formula	symmetry	case	functional	remark	result
Li2VNbO6	R3, no. 146	-	DFT (PBE)	without LO-TO splitting	highest optical phonon frequency at Γ 865 cm-1
CuMgO2	-	free-standing 2D crystal, same cell size and shape as SnMgO2	DFT (PBE)	-	mean nearest-neighbour (NN) spacing 1.965 Å; geometric thickness (center to center of the outermost atoms) 5.923 Å; mean bond length between the Cu site and its 4 nearest neighbours 2.151 Å
WSiO4	F-43m, no. 216	-	LAK	-	computed band gap Eg 0.00 eV
La2TiFeO6	P4/mmm, no. 123	-	DFT (r2SCAN)	-	electronic DOS in a window of about ±0.2 eV centered on the Fermi energy 0.236 states/eV per atom; spin polarization near the Fermi level -66.40 %; max. atomic spin moment ms 3.690 μ_B
AuGaCl4	C2/m, no. 12	-	PBE+D3(BJ)	doubtful	harmonic average of the effective mass of holes over crystal directions 3.354 m0
Ti6CN5	P2/m, no. 10	uniaxial [010] strain of -3%	LAK	-	electronic DOS in a window of about ±0.4 eV centered on the Fermi energy 0.368 states/eV per atom
LiZnPTe4	I-4, no. 82	-	PET-MAD-S 1.6 (machine-learned potential)	without LO-TO splitting	highest optical phonon frequency at Γ 348 cm-1
KMgScN2	P-4m2, no. 115	-	PET-OMAD-S+D3(BJ) (machine-learned potential)	-	elastic modulus C11 132.1 GPa; elastic modulus C12 62.96 GPa; elastic modulus C13 14.61 GPa; elastic modulus C33 72.42 GPa; elastic modulus C44 -3.59 GPa
GeSi5	P3m1, no. 156	-	Tersoff (force field)	-	volume per atom 20.4 Å^3/atom
TaSbO5	I4mm, no. 107	-	mBJ	-	electron band mass 0.88 m0
WMoS2Se2	P3m1, no. 156	(0001)-plane biaxial strain: -1%	optB88-vdW	-	electron band mass 0.49 m0
alumotantite (AlTaO4)	-	(100)-plane biaxial strain: -2%	DFT-LDA	-	computed minimum direct band gap 3.323 eV